Relaxed structures from a DFT study of a Si dangling bond (backed by three Si, a centre of the Pb family) near the interface of SiO2 on Si(001) (model 3)

They can include metastable forms and reference structures, such as a clean host or a free molecule. Learned potentials proposed many of the starting structures, and made any amorphous part.

A reaction's end (ClH7O69Si133), relaxed in r2SCAN:
210
Lattice="10.8886 0 0 0 10.8886 0 0.5359 0.1607 30.0152" pbc="T T T"
O 2.817 8.192 0.146
O 8.323 2.705 0.236
Si 4.405 4.1 0.625
Si 1.664 7.099 0.6
Si 3.936 9.314 0.621
Si 1.291 1.282 0.708
Si 9.145 9.095 0.737
Si 7.253 1.561 0.764
Si 9.438 3.772 0.826
Si 7.455 7.376 0.758
Si 2.824 5.407 1.838
Si 5.581 8.208 1.934
Si 2.836 0.035 1.963
Si 5.681 2.768 2.049
Si 8.327 5.518 1.958
Si 0.096 8.206 1.962
Si 8.303 10.842 2.086
Si 0.047 2.614 2.168
Si 4.231 1.386 3.322
Si 1.491 4.086 3.311
Si 4.224 6.761 3.252
Si 1.459 9.569 3.338
Si 6.987 4.164 3.39
Si 9.718 6.79 3.368
Si 6.843 9.566 3.4
Si 9.631 1.265 3.51
Si 2.855 8.153 4.625
Si 2.859 2.74 4.683
Si 0.166 5.434 4.727
Si 5.561 5.469 4.713
Si 8.283 8.168 4.681
Si 5.535 0.041 4.757
Si 8.295 2.738 4.75
Si 0.146 10.848 4.807
Si 1.502 1.38 6.079
Si 6.917 1.394 6.102
Si 4.211 4.096 6.066
Si 9.682 4.079 6.088
Si 1.522 6.817 6.056
Si 6.932 6.825 6.071
Si 4.175 9.518 6.052
Si 9.632 9.496 6.101
Si 5.561 2.749 7.446
Si 8.298 5.444 7.418
Si 2.865 5.46 7.437
Si 11.019 8.145 7.428
Si 5.562 8.188 7.425
Si 2.832 10.884 7.424
Si 8.289 10.901 7.441
Si 0.142 2.724 7.455
Si 4.189 1.373 8.765
Si 9.654 1.367 8.814
Si 1.505 4.091 8.8
Si 6.942 4.098 8.8
Si 4.222 6.824 8.809
Si 9.667 6.786 8.786
Si 1.468 9.527 8.79
Si 6.913 9.551 8.797
Si 8.289 8.155 10.111
Si 5.533 10.93 10.129
Si 2.867 2.729 10.155
Si 8.288 2.735 10.175
Si 11.025 5.434 10.155
Si 5.595 5.462 10.163
Si 2.841 8.188 10.159
Si 11.012 10.884 10.165
Si 1.512 1.358 11.507
Si 6.856 1.401 11.508
Si 4.239 4.093 11.517
Si 9.672 4.09 11.535
Si 1.499 6.792 11.512
Si 6.962 6.819 11.527
Si 9.616 9.51 11.483
Si 4.189 9.587 11.51
Si 10.979 8.135 12.828
Si 5.572 8.22 12.813
Si 8.159 10.834 12.776
Si 11.039 2.697 12.852
Si 2.898 5.448 12.872
Si 8.327 5.462 12.913
Si 2.865 10.938 12.93
Si 5.573 2.788 12.957
Si 9.535 1.301 14.02
Si 1.545 4.059 14.205
Si 4.287 6.866 14.194
Si 1.447 9.472 14.16
Si 6.973 4.157 14.33
Si 9.675 6.824 14.296
Si 6.866 9.52 14.27
Si 4.224 1.441 14.363
Si 10.799 10.764 15.363
Si 8.369 2.676 15.53
Si 2.831 8.143 15.517
Si 11.104 5.43 15.552
Si 8.268 8.184 15.632
H 2.94 10.892 15.647
Si 3.02 2.991 15.741
Si 5.768 5.736 15.652
Si 5.573 10.911 15.708
O 0.752 1.103 16.035
H 2.474 0.339 16.123
Si 10.04 3.771 16.774
Si 7.269 1.151 16.949
Si 4.213 4.616 16.87
Si 1.795 6.552 16.893
Si 4.1 9.478 16.942
Si 9.389 9.741 16.916
O 2.275 2.598 17.209
Si 6.996 7.05 17.248
Si 0.707 2.138 17.267
O 3.01 5.593 17.439
O 8.344 10.898 17.451
O 5.019 3.986 18.136
H 9.578 4.211 18.091
O 1.066 7.183 18.201
O 9.983 8.973 18.238
O 6.757 1.98 18.26
Si 5.505 8.438 18.416
Cl 2.846 10.335 18.394
O 11.099 1.299 18.557
Si 6.295 3.386 18.917
O 7.544 4.425 18.985
O 9.58 6.429 19.03
Si 10.63 7.672 18.972
Si 8.008 5.986 19.165
O 6.048 9.758 19.263
O 4.869 7.429 19.553
Si 10.858 1.26 20.15
O 5.79 3.116 20.408
O 9.274 1.169 20.52
O 11.082 8.14 20.451
O 0.608 2.616 20.719
O 7.697 6.323 20.738
Si 5.655 10.36 20.728
O 0.667 10.801 20.737
O 4.681 0.757 20.77
O 3.212 2.886 21.06
Si 4.582 7.622 21.144
Si 4.692 2.3 21.26
O 1.585 4.944 21.408
O 3.049 7.22 21.448
Si 10.942 9.448 21.391
O 7.023 10.843 21.419
O 4.906 9.164 21.533
Si 8.58 0.221 21.649
Si 1.749 3.326 21.603
O 9.356 9.689 21.645
O 5.516 6.661 22.041
Si 7.014 6.087 22.194
Si 2.332 6.056 22.311
O 6.991 4.523 22.641
O 5.204 2.489 22.789
O 0.801 9.187 22.792
O 8.758 0.933 23.08
O 1.474 2.834 23.114
O 3.467 5.226 23.116
O 1.356 6.706 23.416
O 7.742 6.936 23.367
Si 6.204 3.473 23.607
H 1.951 3.234 23.848
Si 0.682 8.071 23.952
O 10.039 7.749 24.267
Si 8.094 1.188 24.522
O 7.211 2.543 24.46
O 5.34 4.346 24.665
Si 3.921 5.105 24.65
Si 8.605 7.203 24.707
O 7.187 10.783 24.934
O 2.749 4.196 25.317
O 4.045 6.56 25.328
O 1.384 8.614 25.284
O 8.751 5.797 25.516
O 9.318 1.417 25.553
O 7.962 8.341 25.675
O 5.443 8.81 25.725
Si 6.89 9.531 25.928
H 2.851 10.593 25.871
O 0.762 2.678 26.168
Si 4.545 7.644 26.425
Si 2.16 9.432 26.44
Si 2.042 3.553 26.619
Si 10.162 2.224 26.659
O 9.365 3.6 27.002
Si 8.982 5.179 26.995
O 3.255 8.387 27.067
O 3.129 2.599 27.334
O 5.305 4.134 27.416
O 6.939 10.153 27.432
O 5.402 6.816 27.533
O 1.645 4.77 27.597
O 1.104 9.954 27.554
O 5.388 1.428 27.725
O 10.195 6.023 27.695
O 7.612 5.358 27.827
O 10.366 1.188 27.896
Si 4.582 2.8 28.007
Si 6.029 5.43 28.097
Si 6.16 0.214 28.486
Si 0.588 5.52 28.558
Si 11.033 10.757 28.578
O 9.921 9.732 29.176
O 1.382 6.724 29.286
H 7.703 7.302 29.34
O 5.096 10.185 29.295
O 7.218 0.916 29.479
O 4.427 3.091 29.596
O 10.919 4.442 29.615
H 2.342 2.381 29.723
O 5.771 5.342 29.703
O 0.966 0.318 29.894

A reaction's end (ClH7O69Si133), relaxed in r2SCAN:
210
Lattice="10.8886 0 0 0 10.8886 0 0.5359 0.1607 30.0152" pbc="T T T"
O 2.816 8.185 0.143
O 8.326 2.699 0.237
Si 4.388 4.101 0.634
Si 1.659 7.097 0.598
Si 3.937 9.308 0.617
Si 1.287 1.277 0.709
Si 9.143 9.089 0.743
Si 7.252 1.558 0.76
Si 9.439 3.768 0.826
Si 7.455 7.371 0.764
Si 2.815 5.407 1.847
Si 5.581 8.204 1.936
Si 2.838 0.03 1.96
Si 5.68 2.768 2.045
Si 8.33 5.513 1.961
Si 0.097 8.204 1.964
Si 8.304 10.841 2.086
Si 0.051 2.614 2.17
Si 4.235 1.382 3.32
Si 1.492 4.083 3.32
Si 4.226 6.758 3.256
Si 1.465 9.565 3.34
Si 6.99 4.159 3.391
Si 9.722 6.785 3.371
Si 6.847 9.562 3.401
Si 9.637 1.261 3.51
Si 2.862 8.152 4.63
Si 2.866 2.736 4.686
Si 0.17 5.431 4.734
Si 5.567 5.467 4.715
Si 8.289 8.165 4.683
Si 5.543 0.04 4.756
Si 8.302 2.735 4.751
Si 0.155 10.845 4.809
Si 1.515 1.374 6.085
Si 6.926 1.39 6.103
Si 4.22 4.093 6.07
Si 9.691 4.073 6.093
Si 1.53 6.814 6.06
Si 6.941 6.822 6.075
Si 4.188 9.516 6.054
Si 9.641 9.493 6.103
Si 5.575 2.747 7.448
Si 8.31 5.442 7.421
Si 2.875 5.458 7.442
Si 0.143 8.145 7.43
Si 5.573 8.187 7.429
Si 2.856 10.884 7.431
Si 8.299 10.899 7.445
Si 0.153 2.718 7.459
Si 4.214 1.373 8.778
Si 9.667 1.361 8.822
Si 1.518 4.083 8.803
Si 6.958 4.094 8.802
Si 4.234 6.821 8.814
Si 9.68 6.784 8.787
Si 1.493 9.524 8.788
Si 6.925 9.55 8.802
Si 8.303 8.154 10.113
Si 2.887 2.73 10.163
Si 8.305 2.734 10.183
Si 11.039 5.428 10.154
Si 5.611 5.456 10.162
Si 2.855 8.185 10.168
Si 5.561 10.933 10.15
Si 11.044 10.881 10.161
Si 1.533 1.359 11.514
Si 6.894 1.401 11.539
Si 4.261 4.093 11.528
Si 9.689 4.09 11.542
Si 1.517 6.773 11.516
Si 6.974 6.813 11.523
Si 9.661 9.495 11.468
Si 4.203 9.589 11.516
Si 10.984 8.097 12.829
Si 5.589 8.217 12.803
Si 8.263 10.849 12.772
Si 11.077 2.717 12.86
Si 2.924 5.449 12.89
Si 8.336 5.458 12.916
Si 2.868 10.931 12.945
Si 5.578 2.784 12.979
Si 9.618 1.321 14.064
Si 1.451 9.447 14.136
Si 1.582 4.056 14.238
Si 4.284 6.896 14.207
Si 6.951 9.513 14.191
Si 6.978 4.17 14.344
Si 9.686 6.793 14.322
Si 4.225 1.417 14.375
Si 10.891 10.755 15.389
Si 8.4 2.692 15.525
Si 2.836 8.191 15.537
Si 11.126 5.407 15.597
Si 8.273 8.181 15.624
Si 5.677 10.903 15.579
Si 5.762 5.765 15.658
Si 3.052 2.964 15.78
O 1.045 0.875 16.153
Si 10.12 3.667 16.785
Si 4.115 9.673 16.799
Si 7.285 1.16 16.899
Si 4.209 4.641 16.876
Si 1.791 6.59 16.925
Si 9.397 9.754 16.884
Si 0.809 2.016 17.276
O 2.333 2.603 17.273
Si 6.92 7.14 17.254
H 3.267 10.783 17.288
O 3.013 5.626 17.446
O 8.358 10.915 17.429
H 9.692 4.047 18.144
O 6.716 1.988 18.191
O 4.993 4.018 18.159
O 9.977 8.986 18.211
O 1.06 7.2 18.254
Si 5.413 8.582 18.389
O 11.17 1.25 18.607
Si 6.283 3.385 18.883
O 7.53 4.431 18.925
O 9.541 6.424 18.945
Si 10.578 7.679 18.965
Si 7.966 6.001 19.129
O 5.994 9.866 19.271
O 4.88 7.513 19.535
Cl 2.554 9.564 19.539
H 2.966 10.729 19.914
Si 10.788 1.323 20.175
O 5.79 3.064 20.376
O 9.186 1.269 20.48
O 10.917 8.164 20.472
O 0.551 2.689 20.709
O 7.719 6.291 20.725
O 4.545 0.76 20.774
Si 5.617 10.419 20.751
O 0.495 10.889 20.899
O 3.175 2.937 21.003
Si 4.61 7.657 21.135
Si 4.644 2.329 21.234
O 6.927 0.159 21.426
O 1.574 5.001 21.401
Si 10.772 9.474 21.417
O 3.083 7.243 21.459
Si 8.504 0.322 21.622
Si 1.718 3.381 21.578
O 4.982 9.18 21.583
O 9.176 9.735 21.59
O 5.532 6.658 22.001
Si 7.023 6.071 22.176
Si 2.346 6.092 22.313
O 6.97 4.507 22.626
O 5.143 2.517 22.765
O 0.614 9.19 22.818
O 8.759 0.982 23.067
O 1.471 2.867 23.085
O 3.462 5.233 23.113
O 1.379 6.752 23.415
O 7.752 6.909 23.358
Si 6.17 3.47 23.593
H 1.95 3.261 23.822
Si 0.642 8.071 23.975
O 7.158 2.52 24.446
O 10.042 7.651 24.36
Si 8.078 1.191 24.51
O 5.324 4.345 24.663
Si 3.906 5.105 24.651
Si 8.573 7.16 24.729
O 7.193 10.764 24.902
O 2.73 4.191 25.307
O 4.032 6.557 25.332
O 1.376 8.664 25.268
O 8.666 5.754 25.544
O 9.291 1.428 25.551
O 7.931 8.321 25.669
O 5.422 8.816 25.718
Si 6.875 9.528 25.913
H 2.863 10.608 25.901
O 0.741 2.678 26.17
Si 4.533 7.645 26.423
Si 2.157 9.444 26.446
Si 2.024 3.554 26.614
Si 10.144 2.218 26.665
O 9.343 3.584 27.028
Si 8.951 5.16 27.022
O 3.239 8.381 27.063
O 3.114 2.604 27.332
O 5.285 4.141 27.422
O 6.927 10.168 27.409
O 5.402 6.821 27.527
O 1.63 4.777 27.584
O 1.103 9.954 27.566
O 5.372 1.433 27.733
O 10.175 6.014 27.691
O 10.35 1.172 27.891
O 7.597 5.34 27.879
Si 4.565 2.804 28.012
Si 6.009 5.434 28.11
Si 6.153 0.216 28.48
Si 0.575 5.521 28.553
Si 11.023 10.75 28.585
O 9.915 9.719 29.178
O 1.371 6.723 29.284
H 7.703 7.3 29.345
O 5.099 10.175 29.289
O 7.216 0.913 29.472
O 4.41 3.094 29.601
O 10.916 4.437 29.61
H 2.334 2.365 29.712
O 5.732 5.358 29.712
O 0.944 0.318 29.904

A reaction's end (ClH7O69Si133), relaxed in r2SCAN:
210
Lattice="10.8886 0 0 0 10.8886 0 0.5359 0.1607 30.0152" pbc="T T T"
O 2.8 8.176 0.137
O 8.307 2.69 0.228
Si 4.389 4.09 0.615
Si 1.647 7.083 0.59
Si 3.918 9.299 0.613
Si 1.274 1.271 0.701
Si 7.44 7.362 0.748
Si 9.128 9.085 0.726
Si 7.235 1.549 0.756
Si 9.424 3.757 0.815
Si 2.808 5.393 1.831
Si 8.312 5.504 1.948
Si 5.565 8.193 1.926
Si 2.817 0.019 1.956
Si 5.663 2.756 2.042
Si 0.078 8.191 1.951
Si 8.286 10.829 2.078
Si 10.919 2.6 2.162
Si 4.209 6.746 3.245
Si 4.214 1.371 3.314
Si 1.476 4.071 3.305
Si 1.442 9.552 3.331
Si 6.972 4.15 3.382
Si 9.701 6.776 3.36
Si 6.827 9.55 3.393
Si 9.615 1.249 3.503
Si 2.839 8.136 4.618
Si 2.842 2.724 4.678
Si 8.278 2.722 4.742
Si 0.149 5.418 4.72
Si 5.545 5.454 4.706
Si 8.266 8.152 4.675
Si 5.518 0.025 4.75
Si 0.13 10.831 4.801
Si 1.507 6.8 6.05
Si 4.158 9.5 6.046
Si 1.486 1.361 6.076
Si 6.901 1.378 6.095
Si 4.196 4.08 6.061
Si 9.666 4.061 6.082
Si 6.916 6.808 6.067
Si 9.616 9.48 6.097
Si 5.548 2.733 7.441
Si 2.848 5.443 7.432
Si 8.283 5.425 7.413
Si 11.005 8.129 7.421
Si 5.544 8.17 7.421
Si 2.82 10.867 7.423
Si 8.271 10.884 7.437
Si 11.01 2.702 7.45
Si 9.633 1.347 8.817
Si 4.182 1.353 8.762
Si 1.489 4.067 8.79
Si 6.928 4.08 8.799
Si 4.205 6.805 8.809
Si 9.653 6.767 8.776
Si 1.452 9.511 8.788
Si 6.894 9.534 8.793
Si 2.851 2.704 10.144
Si 11.01 5.411 10.142
Si 8.272 8.135 10.099
Si 5.526 10.915 10.137
Si 8.268 2.716 10.183
Si 5.578 5.439 10.163
Si 2.826 8.174 10.159
Si 10.993 10.863 10.168
Si 1.5 1.337 11.504
Si 6.846 1.381 11.535
Si 4.222 4.06 11.511
Si 9.662 4.072 11.531
Si 1.484 6.766 11.499
Si 6.949 6.803 11.517
Si 9.593 9.482 11.48
Si 4.174 9.576 11.513
Si 11.042 2.689 12.847
Si 10.947 8.089 12.813
Si 5.568 8.212 12.802
Si 8.168 10.818 12.801
Si 2.889 5.426 12.857
Si 8.309 5.44 12.902
Si 2.837 10.914 12.942
Si 5.527 2.752 12.978
Si 9.574 1.28 14.035
Si 1.421 9.428 14.126
Si 1.546 4.049 14.207
Si 4.283 6.846 14.162
Si 6.945 4.138 14.312
Si 9.652 6.791 14.302
Si 6.841 9.513 14.28
Si 4.162 1.403 14.401
Si 10.87 10.75 15.378
Si 8.346 2.647 15.484
Si 2.799 8.102 15.464
Si 11.082 5.387 15.562
Si 5.769 5.741 15.634
Si 8.265 8.186 15.629
Si 5.522 10.899 15.727
Si 3.009 2.987 15.767
O 0.995 0.968 16.041
Si 10.033 3.676 16.736
Si 7.267 1.142 16.923
Si 4.231 4.623 16.869
Si 1.782 6.527 16.879
Si 4.012 9.454 16.886
Si 9.406 9.744 16.902
Si 0.73 2.054 17.215
O 2.235 2.679 17.241
Si 6.97 7.076 17.249
O 3.021 5.599 17.423
O 8.335 10.884 17.425
O 5.071 4.054 18.143
H 9.605 4.075 18.085
H 3.968 1.706 18.241
O 6.835 2.025 18.225
O 1.065 7.173 18.186
O 9.981 8.971 18.231
Cl 2.59 10.223 18.207
H 4.602 1.326 18.274
Si 5.432 8.454 18.384
O 11.075 1.254 18.514
Si 6.329 3.4 18.91
O 7.573 4.441 19.012
O 9.581 6.421 18.997
Si 10.631 7.666 18.955
Si 8.007 6.008 19.165
O 5.935 9.793 19.227
O 4.818 7.438 19.526
Si 10.855 1.24 20.112
O 5.811 3.058 20.383
O 11.074 8.127 20.439
O 9.274 1.162 20.501
O 0.624 2.598 20.656
O 7.711 6.361 20.739
Si 5.621 10.347 20.73
O 0.664 10.787 20.713
O 4.638 0.731 20.839
O 3.223 2.911 21.008
Si 4.558 7.601 21.124
Si 4.687 2.296 21.249
O 1.564 4.933 21.386
O 3.024 7.212 21.441
Si 10.937 9.439 21.376
O 7.019 10.82 21.361
O 4.913 9.13 21.537
Si 8.569 0.213 21.621
Si 1.75 3.315 21.555
O 9.352 9.685 21.632
O 5.49 6.614 21.993
Si 7.003 6.089 22.178
Si 2.305 6.045 22.297
O 7 4.522 22.619
O 5.183 2.519 22.778
O 0.793 9.18 22.779
O 8.716 0.929 23.054
O 1.483 2.797 23.059
O 3.438 5.217 23.105
O 1.321 6.69 23.397
O 7.686 6.945 23.372
Si 6.198 3.488 23.591
H 1.955 3.194 23.798
Si 0.654 8.059 23.934
O 10.004 7.747 24.227
O 7.191 2.545 24.447
Si 8.068 1.185 24.502
O 5.342 4.375 24.644
Si 3.905 5.102 24.636
Si 8.578 7.205 24.695
O 7.16 10.782 24.921
O 2.749 4.171 25.304
O 4.011 6.558 25.315
O 1.345 8.587 25.278
O 9.299 1.41 25.526
O 8.736 5.8 25.503
O 7.95 8.346 25.67
O 5.426 8.8 25.712
H 2.811 10.576 25.832
Si 6.869 9.529 25.918
O 0.744 2.666 26.143
Si 4.521 7.638 26.411
Si 2.129 9.419 26.42
Si 10.143 2.216 26.636
Si 2.023 3.541 26.601
O 9.347 3.593 26.977
Si 8.96 5.172 26.979
O 3.233 8.387 27.051
O 3.099 2.587 27.334
O 5.274 4.122 27.402
O 6.916 10.149 27.421
O 5.374 6.804 27.519
O 1.081 9.948 27.538
O 1.616 4.763 27.568
O 5.362 1.417 27.718
O 10.167 6.012 27.694
O 7.585 5.344 27.803
O 10.342 1.18 27.874
Si 4.555 2.788 28
Si 6.003 5.418 28.08
Si 6.137 0.205 28.479
Si 0.568 5.506 28.544
Si 11.012 10.752 28.562
O 9.903 9.727 29.165
O 1.367 6.705 29.276
H 7.686 7.285 29.33
O 5.078 10.172 29.288
O 7.196 0.907 29.471
O 4.41 3.08 29.589
O 10.906 4.421 29.601
H 2.331 2.375 29.725
O 5.752 5.33 29.687
O 0.947 0.317 29.875

A reaction's end (ClH7O69Si133), relaxed in HSE06:
210
Lattice="10.8886 0 0 0 10.8886 0 0.5359 0.1607 30.0152" pbc="T T T"
O 2.824 8.178 0.175
O 8.322 2.7 0.272
Si 4.398 4.107 0.648
Si 1.668 7.089 0.624
Si 3.942 9.3 0.645
Si 1.294 1.266 0.726
Si 7.252 1.555 0.783
Si 7.467 7.37 0.8
Si 9.154 9.093 0.767
Si 9.438 3.765 0.855
Si 2.829 5.408 1.871
Si 2.834 0.016 1.984
Si 8.333 5.509 1.993
Si 0.102 8.197 1.985
Si 5.587 8.2 1.961
Si 5.678 2.764 2.062
Si 8.306 10.839 2.106
Si 0.056 2.604 2.184
Si 4.232 1.377 3.334
Si 1.497 4.077 3.331
Si 4.232 6.756 3.278
Si 6.986 4.154 3.409
Si 9.726 6.782 3.391
Si 1.464 9.556 3.362
Si 6.851 9.56 3.418
Si 9.639 1.258 3.527
Si 2.864 8.146 4.646
Si 2.866 2.732 4.697
Si 0.176 5.426 4.743
Si 5.568 5.463 4.731
Si 8.29 8.162 4.694
Si 5.543 0.038 4.767
Si 8.302 2.731 4.762
Si 0.154 10.841 4.823
Si 1.514 1.371 6.093
Si 6.926 1.387 6.11
Si 4.218 4.089 6.079
Si 9.691 4.07 6.098
Si 1.532 6.808 6.07
Si 6.941 6.819 6.083
Si 4.189 9.514 6.062
Si 9.639 9.49 6.112
Si 8.311 5.438 7.422
Si 2.874 5.454 7.447
Si 0.141 8.14 7.432
Si 5.572 8.184 7.433
Si 2.855 10.881 7.434
Si 8.297 10.896 7.448
Si 0.15 2.715 7.462
Si 5.574 2.744 7.45
Si 4.212 1.37 8.777
Si 9.663 1.358 8.82
Si 1.515 4.08 8.802
Si 6.956 4.091 8.8
Si 4.232 6.819 8.814
Si 9.678 6.781 8.785
Si 1.489 9.52 8.785
Si 6.923 9.548 8.802
Si 11.036 5.427 10.149
Si 8.3 8.151 10.105
Si 5.558 10.931 10.145
Si 2.884 2.726 10.155
Si 8.299 2.73 10.178
Si 5.609 5.453 10.155
Si 2.85 8.182 10.162
Si 11.04 10.878 10.153
Si 1.529 1.355 11.501
Si 6.889 1.399 11.532
Si 4.257 4.09 11.515
Si 9.682 4.089 11.529
Si 1.512 6.772 11.509
Si 6.97 6.812 11.511
Si 9.656 9.493 11.457
Si 4.196 9.588 11.504
Si 11.071 2.715 12.838
Si 10.978 8.098 12.817
Si 5.581 8.214 12.785
Si 8.257 10.843 12.759
Si 2.921 5.446 12.873
Si 8.328 5.456 12.898
Si 2.862 10.929 12.93
Si 5.57 2.781 12.966
Si 9.616 1.32 14.039
Si 1.447 9.449 14.122
Si 1.573 4.054 14.21
Si 4.28 6.892 14.187
Si 6.937 9.51 14.174
Si 6.968 4.172 14.322
Si 9.673 6.794 14.301
Si 4.214 1.413 14.358
Si 10.878 10.753 15.369
Si 8.391 2.69 15.488
Si 2.833 8.185 15.514
Si 11.119 5.407 15.559
Si 5.754 5.764 15.64
Si 8.248 8.17 15.604
Si 5.663 10.898 15.562
Si 3.034 2.962 15.753
O 1.016 0.858 16.165
Si 10.107 3.672 16.741
Si 4.195 4.635 16.848
Si 4.107 9.663 16.785
Si 9.375 9.747 16.846
Si 7.278 1.162 16.866
Si 1.781 6.584 16.892
O 2.314 2.603 17.239
Si 6.904 7.135 17.245
Si 0.79 2.026 17.258
H 3.245 10.764 17.267
O 2.999 5.62 17.411
O 8.347 10.915 17.388
O 4.987 4.015 18.125
H 9.667 4.069 18.089
O 6.715 1.999 18.151
O 1.039 7.196 18.211
O 9.963 8.976 18.164
Si 5.402 8.581 18.384
O 11.149 1.306 18.609
Si 6.273 3.386 18.853
O 7.516 4.434 18.906
O 9.528 6.428 18.929
Si 10.566 7.68 18.928
Si 7.958 5.998 19.12
O 5.985 9.864 19.26
O 4.887 7.514 19.537
Cl 2.577 9.568 19.533
H 2.978 10.725 19.932
Si 10.788 1.343 20.179
O 5.777 3.06 20.342
O 10.913 8.179 20.427
O 9.193 1.29 20.503
O 0.559 2.692 20.736
O 7.725 6.273 20.719
Si 5.62 10.418 20.74
O 4.55 0.758 20.768
O 0.497 10.891 20.864
O 3.178 2.933 21.012
Si 4.624 7.661 21.136
Si 4.648 2.327 21.221
O 6.935 0.155 21.404
O 1.586 5 21.424
Si 10.773 9.479 21.381
O 3.103 7.236 21.464
Si 8.507 0.321 21.62
Si 1.729 3.382 21.596
O 4.988 9.185 21.578
O 9.182 9.741 21.563
O 5.559 6.678 22.005
Si 7.04 6.075 22.177
Si 2.356 6.099 22.324
O 6.965 4.517 22.635
O 5.162 2.515 22.743
O 0.611 9.191 22.78
O 8.748 0.95 23.079
O 1.491 2.865 23.102
O 3.464 5.248 23.134
O 1.383 6.774 23.41
O 7.789 6.9 23.354
Si 6.17 3.467 23.588
H 1.95 3.272 23.841
Si 0.65 8.098 23.958
O 7.161 2.518 24.433
O 10.057 7.684 24.371
Si 8.076 1.19 24.518
O 5.311 4.315 24.665
Si 3.909 5.1 24.667
Si 8.593 7.175 24.73
O 7.187 10.777 24.937
O 1.397 8.717 25.228
O 2.723 4.204 25.327
O 4.059 6.545 25.349
O 9.293 1.446 25.546
O 8.7 5.779 25.556
O 7.929 8.333 25.658
O 5.426 8.813 25.749
Si 6.875 9.532 25.934
H 2.881 10.627 25.943
O 0.748 2.676 26.189
Si 4.534 7.639 26.441
Si 2.159 9.454 26.444
Si 2.026 3.556 26.632
Si 10.145 2.221 26.668
O 9.351 3.593 27.029
Si 8.964 5.17 27.03
O 3.225 8.37 27.052
O 3.125 2.615 27.344
O 5.307 4.134 27.44
O 6.921 10.166 27.432
O 1.624 4.765 27.611
O 5.388 6.815 27.553
O 1.087 9.942 27.557
O 10.183 6.01 27.719
O 5.368 1.43 27.77
O 10.342 1.161 27.882
O 7.602 5.356 27.87
Si 4.571 2.809 28.032
Si 6.018 5.433 28.123
Si 6.155 0.213 28.509
Si 0.578 5.513 28.582
Si 11.024 10.748 28.583
O 9.927 9.723 29.204
O 1.384 6.704 29.317
O 5.11 10.173 29.326
H 7.72 7.287 29.384
O 7.217 0.912 29.497
O 4.404 3.114 29.613
O 10.91 4.441 29.642
O 5.754 5.35 29.725
H 2.376 2.361 29.758
O 0.962 0.331 29.884
